Calculated properties

[HSE06+SOC] MgZnO (Mg content 25%)–Mg0.25Cd0.0625Zn0.6875O heterointerface on GaN(10−10) (remark: this method failed a lab check: barrier for holes): valence band offset of the first layer with respect to the second layer = -0.0123 eV